{"formula": "Zr3HfSi4", "sg": "Pm", "xc": "r²SCAN", "EPC constant λ": 0.151, "electron mean free path λ (300 K) [nm]": 16.78}
{"formula": "Cu3Ga2LaO6", "sg": "C2/m, No. 12", "xc": "MACE-MPA-0+D3(BJ) (machine-learned potential)", "E_form [eV/atom]": -1.71}
{"formula": "Cu2NiTa", "sg": "P4mm, No. 99", "xc": "MACE-MPA-0 (machine-learned potential)", "remark": "doubtful: it relaxed to a cell whose proportions differ from the given one's by over 8%", "E_form [eV/atom]": 0.00}
{"formula": "HgHBr", "sg": "P1", "case": "on the lattice of HgHI", "xc": "rVV10", "min. optical phonon freq. at Γ (imag. as negative) [1/cm]": -28.39}
{"formula": "ScYCO", "sg": "P63mc, No. 186", "xc": "HSE", "remark": "without LO-TO splitting", "highest-frequency Γ mode without LO–TO splitting [1/cm]": 657}
{"formula": "Au3Sn6BiSb2", "sg": "C2/m", "xc": "r2SCAN+SOC", "density of states within about 0.4 eV of the Fermi energy [states/eV per atom]": 0.435}
{"formula": "Hg3Cd3Se2Te3S", "sg": "Cm, No. 8", "xc": "rev-vdW-DF2", "remark": "doubtful: it includes the strain energy of another functional's geometry", "ΔE_mix vs. Cm Cd3Hg3Se2Te4 and Cm Cd3Hg3Se2S4 [meV atom⁻¹]": 11.31}
{"formula": "ordered MgS0.5Se0.5", "sg": "R-3m, No. 166", "case": "(0001) in-plane biaxial strain of +1%", "xc": "PET-OMAD-S+D3(BJ) (machine-learned potential)", "energy relative to the unstrained structure [meV atom⁻¹]": 1.695, "avg. in-plane stress (+ = tension) [GPa]": 1.488}
{"formula": "W3Ta", "sg": "Immm, No. 71", "case": "(001) in-plane biaxial strain of +2%", "xc": "EAM (force field)", "remark": "without LO-TO splitting", "highest-frequency Γ mode without LO–TO splitting [1/cm]": 218}
{"formula": "MgSbSe2I", "sg": "C2/m, No. 12", "case": "+1.6% axial strain in the [100] direction", "xc": "r²SCAN", "static k value": 21.9}
{"formula": "IrTaGe", "sg": "F-43m, No. 216", "case": "(110) in-plane biaxial strain of -2%", "xc": "r²SCAN", "volume per atom [A^3/atom]": 17.4}
{"formula": "Al2GaInSbAs3", "sg": "Cm, No. 8", "xc": "GGA-PBEsol", "D_calc [g/cm³]": 5.914, "mean NN distance [angstrom]": 2.660, "cell length a [angstrom]": 13.21, "lattice parameter b [angstrom]": 3.785, "cell length c [angstrom]": 6.697, "β (conventional cell) [degrees]": 101.2}
{"formula": "AgCsS", "sg": "P63/mmc, No. 194", "xc": "DFT-LDA", "min. optical phonon freq. at Γ (imag. as negative) [1/cm]": 50.40}
{"formula": "W3Zn2CdMg6", "sg": "Fmmm", "xc": "PET-OMAD-S (machine-learned potential)", "remark": "without LO-TO splitting", "highest-frequency Γ mode without LO–TO splitting [1/cm]": 357}
{"formula": "ZnAsS", "sg": "Pmn21, No. 31", "xc": "DFT-LDA", "volume per atom [A^3/atom]": 17.8}
{"formula": "NbW2", "sg": "Cmcm, No. 63", "case": "(100) in-plane biaxial strain of +2.4%, no out-of-plane cell relaxation", "xc": "MS2", "density of states within about 0.2 eV of the Fermi energy [states/eV per atom]": 0.457}